GGA-PBEsol gives triclinic GeMgSSe3Zn in P1 a hole effective mass (harmonic mean over directions) of 0.382 m_e, a shear modulus (VRH average) of 20.73 GPa, a VRH Young's modulus of 52.63 GPa, a highest Gamma-point phonon wavenumber of the calculated cell of 353.9 cm⁻¹, a mixing enthalpy with respect to I-4 MgZnGeS4 and I-4 MgZnGeSe4 of 2.645 meV atom⁻¹ and a Poisson's ratio from the Hill-averaged bulk and shear moduli of 0.269.
rMS-RPBEl gives Ag2GeSiS4 in Fmm2 a hole effective mass (harmonic mean over directions) of 0.713 m_e.
HSE gives monoclinic ordered Sn0.2Si0.4Ge0.4 in Cm a hole effective mass (harmonic mean over directions) of 0.135 m_e and a mixing enthalpy with respect to C2/m SnSi4 and C2/m SnGe4 of 12.68 meV atom⁻¹.
LDA predicts that Rb2GeCl2Br4 in C2/m (remark: doubtful) has a hole effective mass (harmonic mean over directions) of 1.032 m_e.